- bare GaP(110), reaction SbH3(g) → SbH2* + H* (dissociative adsorption; SbH2 goes to the Ga atom and H to the P atom) at two bonded surface atoms (bare Ga and bare P), in-plane supercell area of 1.25 nm²: HSE06-D3(BJ)//r²SCAN+rVV10 (remark: r2SCAN+rVV10 missed its lab check on barriers) activation barrier (from the adsorbed state) 1.08 eV, transition-state energy (relative to the separated reactants) 0.13 eV, reverse barrier 1.50 eV
- clean W(110), ordered monolayer of the carboxylic acid C7HF5O2 (R-COOH → RCOO* + ½ H2, R = pentafluorophenyl): optB88-vdW on rev-vdW-DF2 geometries (remark: not checked against measurements; a small difference, which magnifies errors; at one density or more, a carboxylate has bent over, and binds through its carbon too) reaction energy per added molecule (on going from 2.83 to 3.54 per nm², negative if favourable) -3.5 eV, reaction energy per added molecule (on going from 3.54 to 4.04 per nm², negative if favourable) -3.3 eV
- Ge [P63/mmc], hexagonal-diamond structure, in tension along [0001], other stresses relaxed: HSE06 on r²SCAN geometries (remark: on a coarse k-mesh that may miss the band edges) band gap (at r2SCAN's highest stress) 0.00 eV
- bare wurtzite ZnO(10-10), ordered monolayer of the phosphonic acid C11H25O4P (R-PO(OH)2 → RPO3H* + H*, R = 11-hydroxyundecyl, H* on a surface anion), surface density 3.98 molecules per nm², 2 in each cell: optB88-vdW on rev-vdW-DF2 geometries (remark: not checked against measurements; a proton has passed between the heads, so the equation gives their average form) reaction energy per molecule (from the uncoated surface and the gas, negative if favourable) -4.32 eV
- adsorbed Ti(CH<sub>3</sub>)Cl<sub>3</sub> reacting with adsorbed H to give adsorbed TiCl<sub>3</sub> plus adsorbed CH<sub>4</sub> on the Al-terminated (110) surface of Al<sub>3</sub>Ti precovered with 17.1 H per nm², in-plane cell area 1.4 nm²: harmonic transition-state theory on r²SCAN+rVV10//rev-vdW-DF2 (remark: the same calculation in rev-vdW-DF2 missed its lab check on clean surfaces' barriers; the layer rearranges into a higher form than its reference, and a lower one may exist; the search may have missed a lower arrangement of the layer; may be too fast, as any rise to the separated fragments isn't counted) log10 of the forward rate constant in s⁻¹ (200 °C, per site at unit coverages) 8.0, log10 of the forward rate constant in s⁻¹ (300 °C, per site at unit coverages) 8.6, log10 of the forward rate constant in s⁻¹ (400 °C, per site at unit coverages) 8.9
- near-surface N migration away from the bulk at stepped Rh(211), absorbed N (up to 2.15 Å deep) to adsorbed, each in its lowest-energy site, 1.4 atoms/nm²: rev-vdW-DF2 + harmonic transition-state theory (remark: this method missed its lab check) log10 of the rate constant in s⁻¹ (200 °C) 11.0, log10 of the rate constant in s⁻¹ (300 °C) 11.4, log10 of the rate constant in s⁻¹ (400 °C) 11.6
- SiO<sub>2</sub>(101) (α-cristobalite, 4.9 single silanols/nm²), band of the Ru-N stretch of NH2 bonded to N and Ru (mixed with the skeletal bend at NH bonded to N and Ru; one mode per cell) at the reacting site after the step O-Ru(EtCp)* + N2H4 → O-Ru(NHNH2)* + EtCpH (earlier: Ru(EtCp)(dmpd) binds at O-H and loses dmpd as Hdmpd; dmpd = 2,4-dimethylpentadienyl), in-plane cell area of 1.6 nm²: rev-vdW-DF2 (remark: such values missed their lab check in r2SCAN+rVV10; the product may have lower forms; less sure, as it couples to atoms that were held) harmonic wavenumber 443 cm-1
- silicon-I, Be interstitial, charge +1, spin 1/2, about D3d symmetry, nucleus: Si with 4 Si at 2.35 to 2.36 Å, 3.56 Å from the atom with the most spin, mean of 6 alike: PBEsol on HSE06 geometries net spin on the atom (in its Voronoi cell) 0.021 electrons
- wurtzite gallium(III) nitride [P6<sub>3</sub>mc, no. 186], Fe-F pair (Fe<sub>Ga</sub>–F<sub>i</sub>), charge -1, spin 5/2, about Cs symmetry, nucleus: F with 1 Fe at 1.95 Å and 2 Ga at 1.99 Å, part of the defect, 1.95 Å from the atom with the most spin: PBEsol on HSE06 geometries (remark: in a test radical the isotropic part was over 25% off the all-electron value) isotropic ¹⁹F hyperfine coupling a 66.7 MHz, axial ¹⁹F hyperfine coupling b (A∥ = a + 2b) 27.8 MHz
- wurtzite aluminum nitride [P6<sub>3</sub>mc, no. 186], H-N pair (H<sub>i</sub>–N<sub>i</sub>), charge +1, C1 symmetry, local vibrational mode: the 4th highest of 4, a bend or wag of H across its bond to N: r2SCAN harmonic wavenumber 1074 cm-1, harmonic wavenumber (¹⁵N in place of ¹⁴N at the defect's N) 1072 cm-1
- carbon substituted for silicon near the interface of SiO<sub>2</sub> with the (11-20) face of 4H-SiC, site in the amorphous SiO<sub>2</sub> film, 2.1 Å off interface 2, CN = 4 (O): HSE06 (remark: one site in one model; not converged with the cell's size; this method missed its lab check) transition level above valence band of 4H-SiC (+2/+1) 0.48 eV, transition level below conduction band of 4H-SiC (+2/+1) 2.65 eV, transition level above valence band of amorphous SiO2 (+2/+1) 2.64 eV, transition level below conduction band of amorphous SiO2 (+2/+1) 4.84 eV
- bixbyite indium(III) oxide [Ia-3, no. 206], substitutional Br impurity at the O site, charge +2, spin 1/2, about C1 symmetry, nucleus: O with 4 In at 2.12 to 2.25 Å, 2.69 Å from the atom with the most spin: r²SCAN on HSE06 geometries (remark: in a test radical the isotropic part was over 25% off the all-electron value) isotropic ¹⁷O hyperfine coupling a -9.75 MHz, axial ¹⁷O hyperfine coupling b (A∥ = a + 2b) -11.9 MHz
- beta-silicon nitride [P6<sub>3</sub>/m, no. 176], substitutional K impurity at the Si site, q = -3, K relaxed into a vacancy–K_i-like complex, phonon–electron scattering omitted, n<sub>def</sub> = 1 × 10^20 cm^-3, directional avg.: r²SCAN + T-matrix and Boltzmann transport (remark: this method missed its lab check on dopants that give free carriers; the defect's scattering is probably a little low; this method makes the pure crystal's conductivity far too high; rough, as a distortion around the defect is nearly unstable) added thermal resistivity at 300 K 8.0 m K/kW
- a-InGaZnO (In:Ga:Zn = 2:1:2), O atom (bonded to 3 In and 1 Zn at 2.01 to 2.28 Å), pristine, quenched model 6: HSE06 on r²SCAN geometries (remark: such values missed their lab check; a learned potential made the glass) quadrupole coupling C_Q of ¹⁷O 2.71 MHz
- bond-breaking attack by aqueous HF, with H<sub>3</sub>PO<sub>4</sub> present, on the Si–O bond of the low-k SiOCH model cluster Si(CH<sub>3</sub>)(OH)<sub>2</sub>–OSiH<sub>3</sub>, associative reaction path, 1 M etchant as a preformed complex, 3 added explicit waters: PBE0-D3(BJ)/SMD//B3LYP-D4 (remark: this method missed its lab check) Gibbs energy of the reactant complex relative to the separated reactants (25 °C) 12.8 kJ/mol
- saddle point for the gas-phase BHBr<sub>2</sub> + SiH<sub>4</sub> → BH<sub>2</sub>Br + SiH<sub>3</sub>Br ligand-exchange reaction, on the singlet potential energy surface: ωB97X-D3(BJ) B-Br distance (breaking bond) 2.10 Å, B-Br Mayer bond order (breaking bond) 0.82, Si-H distance (breaking bond) 1.84 Å, Si-H Mayer bond order (breaking bond) 0.30, B-H distance (forming bond) 1.24 Å, B-H Mayer bond order (forming bond) 0.65
- non-crystalline In-Zn oxide of metal composition In:Zn = 1:5, Zn atom (bonded to 4 O; 3.21 Å from the defect) at an O vacancy (charge +2; the missing O was bonded to 4 Zn; nearest metals Zn at 2.1 Å, Zn at 2.4 Å, Zn at 2.5 Å, Zn at 3.1 Å and Zn at 3.2 Å): r2SCAN (remark: not checked against measurements; a learned potential made the glass; includes a lasting rearrangement of the glass; without the cell's charged background, about 0.2 eV higher per unit of positive charge; with the core hole its sign may differ) initial-state Zn 1s binding-energy shift (relative to its element's mean in the defect-free film) 0.01 eV, initial-state Zn 1s binding-energy shift (relative to the same atom without the defect) -0.23 eV
- aqueous conversion of [Ta(C2H4O2)(OH)4]⁻ (octahedral, singlet, ligand bound by 2 alcohol O) to [Ta(C2H5O2)(OH)5]⁻ (octahedral, singlet, ligand bound by 1 alcohol O, protonated at alcohol O), balanced by liquid water; ligand, in any protonation state: ethylene glycol: ωB97M-V/SMD//B3LYP-D4 with 12 explicit outer waters and a learned potential's vibrations (remark: not checked against measurements; unsure by about 10 kJ/mol) standard Gibbs energy change at 25 °C 19.0 kJ/mol
- MoN [Pnma], Pt migration by the vacancy mechanism, on Mo's site, paired with a vacancy of Mo, axes b < c < a: r2SCAN (remark: not checked against measurements; the perfect host can distort, which makes this less sure; a structure wasn't relaxed in its final electronic state) solute-vacancy binding energy (positive if they attract) 0.92 eV
- nickel interstitial in amorphous SiOCN with 11% hydrogen, defect charge +2, E<sub>F</sub> at mid-gap, mean over cells (lowest-energy site in each): r²SCAN+rVV10 on r²SCAN geometries (remark: not checked against measurements; the glass is a bond-switching model) solution energy (against bulk Ni) 4.17 eV, solution energy (against a free Ni atom) -0.68 eV
- Hhfac(ads) → hfac(ads) + H(ads) on Ir(100), Hhfac: hexafluoroacetylacetone (enol), hfac: hexafluoroacetylacetonate: harmonic transition-state theory on optB88-vdW//rev-vdW-DF2 (remark: the same calculation in rev-vdW-DF2 missed its lab check on barriers) log10 of the forward rate constant in s⁻¹ (200 °C) 5.8, log10 of the forward rate constant in s⁻¹ (300 °C) 7.2, log10 of the forward rate constant in s⁻¹ (400 °C) 8.1, log10 of the backward rate constant in s⁻¹ (300 °C, per site at unit coverages) 4.5, log10 of the reaction probability per collision from the gas (300 °C) 0.0
- reactant complex of the gas-phase oxidative addition Ru(tmm)(CO)2 + H2S → RuH(tmm)(SH)(CO)2, singlet; tmm: trimethylenemethane: r²SCAN-D4//ωB97X-D3(BJ) (remark: not checked against measurements) enthalpy at 298 K relative to the separated reactants -108.8 kJ/mol
- amorphous In-Zn oxide (In:Zn = 1:1), In atom (with a share of the trapped electrons; neighbours O at 2.18, 2.21, 2.24 and 2.34 Å; nearest metal Zn at 2.72 Å; 3.32 Å from the defect) at interstitial H (charge -1; as a hydroxyl; nearest metals Zn at 2.5 Å, Zn at 2.6 Å, Zn at 2.7 Å, In at 2.9 Å and Zn at 3.2 Å): r²SCAN ΔSCF (remark: not checked against measurements; a learned potential made the glass; it may ionize in a larger cell; metals trap two of the electrons, and in HSE06 such forms are almost never as stable as charge +1; without the cell's charged background, about 0.2 eV higher per unit of positive charge) core-level In 3d binding-energy shift (relative to its element's mean in the defect-free film) -0.51 eV
- monoclinic HfO2 [P21/c], S on O's site next to interstitial Cu, charge +2, spin 1/2, on the O site with 3 Hf at a mean 2.08 Å, about C1 symmetry, nucleus: O with 3 Hf at 2.08 to 2.10 Å, 4.67 Å from the atom with the most spin: r²SCAN on HSE06 geometries quadrupole coupling eQVzz/h of ¹⁷O -1.05 MHz, net spin on the atom (in its Voronoi cell) 0.020 electrons